When Al₂AsGa₂Sb₃ (P3m1) (+1% (11-20) biaxial strain) is calculated with r2SCAN meta-GGA, the lowest optical phonon at the zone centre (negative if imaginary) is 42.08 cm⁻¹.

When BrCsIRb (Imm2) is calculated with vdW-DF-cx, the longitudinal speed of sound in a polycrystal is 2.278 km/s, the transverse speed of sound in a polycrystal is 1.158 km/s and the elastic Debye temperature is 106.8 K.

When Cu₃GaSc₂ (R-3m) is calculated with r2SCAN meta-GGA, the formation energy is -0.4 eV/atom.

When Ba₃HfO₉PbSn (P3m1) is calculated with DFT (PBEsol), the mean electron effective mass is 0.25 m_e.

When InTi₂ (Cmcm) (-0.75% (001) biaxial strain) is calculated with PET-OMat-S (machine-learned potential), the volume is 18 Å³/atom.

When Ca₂O₅RbTa (Immm) is calculated with DFT (PBEsol) (remark: without LO-TO splitting), the highest zone-center phonon frequency is 725 cm-1.

When Pt₂RuV (P4/mmm) is calculated with WC, the density of states within about 0.2 eV of the Fermi level is 0.959 states/eV per atom, the mean Fermi velocity is 3.330 10⁵ m/s, the spin polarisation near the Fermi level is 33.01 % and the largest spin moment on one atom is 0.412 μB.

We ran DFT (PBEsol) on GeNi₂ (P6₃/mmc) (+1% (11-20) biaxial strain) and found that its density of states within about 0.2 eV of the Fermi level is 0.617 states/eV per atom, its energy relative to the unstrained cell is 1.807 meV/atom and its mean in-plane stress, positive in tension is 2.299 GPa.